Computed values

oxygen vacancy near the interface of (0001)-oriented GaN with Al₂SiO₅, 5.0 Å into the amorphous Al2SiO5 from interface 1, the Ga face, (0001), of GaN against Al2SiO5, total charge 0, reaction: the O vacancy + H2 → 2 H on its cations by r2SCAN + harmonic transition-state theory (remark: one path at one site in one model; may include a change elsewhere in the stack; only H's modes are counted; no tunnelling; not checked against measurements) -> forward H/D kinetic isotope effect at 125 °C 2.0, forward H/D kinetic isotope effect at 400 °C 2.0, reverse H/D kinetic isotope effect at 125 °C 2.0, reverse H/D kinetic isotope effect at 400 °C 1.7
an N dangling bond (backed by two Si) near the interface of Si3N4 on the polar faces of GaN, 2.7 Å into the amorphous Si3N4 from interface 1, the Ga face, (0001), of GaN against Si3N4, total charge 0, reaction: N-H + H′2 → N-H′ + HH′ by r2SCAN + harmonic transition-state theory (remark: one path at one site in one model; only one step of a longer route, starting from an intermediate; only H's modes are counted; no tunnelling; not checked against measurements) -> forward H/D kinetic isotope effect at 125 °C 2.3, forward H/D kinetic isotope effect at 400 °C 2.1, reverse H/D kinetic isotope effect at 125 °C 2.3, reverse H/D kinetic isotope effect at 400 °C 2.1
an N dangling bond (backed by two Ga and one Al) near the interface of Si3N4 on the polar faces of Al0.25Ga0.75N, 0.9 Å into the Al0.25Ga0.75N from interface 2, the N face, (000-1), of Al0.25Ga0.75N against Si3N4, total charge +1, reaction: N-H + H on an anion → bare N + H2 by r2SCAN + harmonic transition-state theory (remark: one path at one site in one model; only H's modes are counted; no tunnelling; not checked against measurements) -> forward H/D kinetic isotope effect at 125 °C 10.3, forward H/D kinetic isotope effect at 400 °C 3.7
an O vacancy near the interface of amorphous SiO2 on monolayer MoS2, 4.5 Å into the amorphous SiO2 from interface 1, total charge 0, reaction: Si-Si + H2O → Si-OH + H-Si by r2SCAN+rVV10 + harmonic transition-state theory (remark: one path at one site in one model; may include a change elsewhere in the stack; the reactants have a lower arrangement; only H's modes are counted; no tunnelling; not checked against measurements) -> forward H/D kinetic isotope effect at 125 °C 4.3, forward H/D kinetic isotope effect at 400 °C 2.6
O vacancy near the (0001)-oriented 4H-SiC/Al₂O₃ interface, 0.8 Å into the amorphous Al2O3 from interface 1, the Si face, (0001), of 4H-SiC against Al2O3, total charge +2, reaction: H in the O vacancy + H on a nearby anion → the vacancy + H2 by r2SCAN + harmonic transition-state theory (remark: one path at one site in one model; only H's modes are counted, with one too many at the saddle; no tunnelling; not checked against measurements) -> forward H/D kinetic isotope effect at 125 °C 3.1, forward H/D kinetic isotope effect at 400 °C 1.8, reverse H/D kinetic isotope effect at 125 °C 1.6, reverse H/D kinetic isotope effect at 400 °C 1.4
a regular O atom near the interface of SiO2 on Si(110), 0.6 Å into the amorphous SiO2 from interface 2, total charge +1, reaction: H in a bond of the channel → H on the interface's O by r2SCAN + harmonic transition-state theory (remark: one path at one site in one model; may include a change elsewhere in the stack; only H's modes are counted; no tunnelling; not checked against measurements) -> forward H/D kinetic isotope effect at 125 °C 2.3, forward H/D kinetic isotope effect at 400 °C 1.8, reverse H/D kinetic isotope effect at 125 °C 4.8, reverse H/D kinetic isotope effect at 400 °C 2.6
Si dangling bond with two C back-bonds and one N back-bond near the nitridated SiO₂/4H-SiC(112̄0) interface, 0.6 Å into the 4H-SiC from interface 1, total charge 0, reaction: Si• + H2O → Si-OH + H by r2SCAN + harmonic transition-state theory (remark: one path at one site in one model; the bonds that change differ from those named; the reactants have a lower arrangement; only H's modes are counted; no tunnelling; not checked against measurements) -> forward H/D kinetic isotope effect at 125 °C 7.3, forward H/D kinetic isotope effect at 400 °C 3.2